[r²SCAN] YAG (Al5Y3O12), As at the Y position (As(Y)): nearest-neighbor As-O distance (charge state -2) = 2.11 Å, off-centre displacement of the As atom at charge -2 = 0.92 Å